tetragonal ScPtAg [I4mm]
functional: DFT-LDA
D(E) averaged from about 0.2 eV below to about 0.2 eV above EF: 0.513 states/eV per atom
mean carrier speed at the Fermi energy: 4.561 10⁵ m/s

tetragonal Ti3Si2 [P4/mbm]
functional: HSE06 hybrid DFT
D(E) averaged from about 0.2 eV below to about 0.2 eV above EF: 0.541 states/eV per atom